Ti at the Σ5 (210)[001] symmetric tilt grain boundary in bcc W, 1.11 solute atoms per nm² by RPBE (remark: the same calculation in r2SCAN missed its lab check) -> impurity segregation energy at its preferred segregation site, relative to its preferred site in bulk tungsten (negative if bound) -0.06 eV